Computed values

MACE-MPA-0 (machine-learned potential) run on MnP-type platinum monosilicide, +1% axial strain in the [010] direction finished: total energy per atom referenced to zero strain = 0.668 meV per atom, stress along the uniaxial loading direction (positive for tension) = 1.406 GPa
PBEsol run on hafnium(IV) oxide (space group Pca2₁, #29), (001) in-plane biaxial strain of -3.6% finished: total energy per atom referenced to zero strain = 45.72 meV per atom, average in-plane normal stress (+ tensile, − compressive) = -19.72 GPa
PBEsol run on monoclinic ZrO2 (space group P21/c), -0.75% uniaxial strain along [010] finished: total energy per atom referenced to zero strain = 0.496 meV per atom, stress along the uniaxial loading direction (positive for tension) = -1.726 GPa
PBE run on BiCu₃S₃ (space group R-3, #148), (0001) in-plane biaxial strain of +0.8% finished: total energy per atom referenced to zero strain = 0.829 meV per atom, average in-plane normal stress (+ tensile, − compressive) = 0.872 GPa
PET-MAD-S 1.6 (machine-learned potential) run on Si₃Ge₂C₃ (space group Cmm2, #35), (001) in-plane biaxial strain of +1.5% finished: total energy per atom referenced to zero strain = 5.241 meV per atom, average in-plane normal stress (+ tensile, − compressive) = 4.071 GPa
PET-OMAD-S (machine-learned potential) run on germanium(II) sulfide, 2D form, uniaxially strained in-plane by +1.2%, normal to a shortest lattice vector finished: total energy per atom referenced to zero strain = 0.301 meV per atom, uniaxial membrane stress (negative in compression) = 0.150 N/m
PET-OMat-S (machine-learned potential) run on Ni₉Ga₃C (space group P4/mmm, #123), (001) in-plane biaxial strain of +0.75% finished: total energy per atom referenced to zero strain = 0.849 meV per atom, average in-plane normal stress (+ tensile, − compressive) = 1.588 GPa
r2SCAN run on wurtzite indium monophosphide, -1% axial strain in the [0001] direction finished: total energy per atom referenced to zero strain = 0.968 meV per atom, stress along the uniaxial loading direction (positive for tension) = -1.204 GPa
PBE+D4 run on In₂CTe (space group R3m, #160), (0001) in-plane biaxial strain of +2% finished: total energy per atom referenced to zero strain = 7.922 meV per atom, average in-plane normal stress (+ tensile, − compressive) = 2.434 GPa
PBE run on Cd₈Se₃Te₅ (space group Pm, #6), -3.6% axial strain in the [010] direction finished: total energy per atom referenced to zero strain = 5.589 meV per atom, stress along the uniaxial loading direction (positive for tension) = -1.471 GPa
PBE run on alpha-aluminium, (110) in-plane biaxial strain of -3.6% (remark: doubtful) finished: total energy per atom referenced to zero strain = 14.31 meV per atom
rigid-ion Morse (force field) run on SnSi2O6 (space group C2), +0.5% uniaxial strain along [100] finished: total energy per atom referenced to zero strain = 0.044 meV per atom, stress along the uniaxial loading direction (positive for tension) = 0.230 GPa